Computed values

Formula & Space group & Functional & Lead of parallel spins over the best other order [meV per magnetic atom] \\
\hline
cubic RbCo$_{2}$F$_{6}$ & F$\bar{4}$3m, No. 216 & r2SCAN+U & -106 \\
triclinic VB$_{3}$O$_{6}$ & P$\bar{1}$, No. 2 & r2SCAN+U & -102 \\
triclinic Ni$_{2}$Mn$_{5}$O$_{12}$ & P$\bar{1}$, No. 2 & GGA-PBE & -117 \\
tetragonal CrAsO$_{4}$ & P$\bar{4}$2$_{1}$m, No. 113 & r2SCAN+U & -19 \\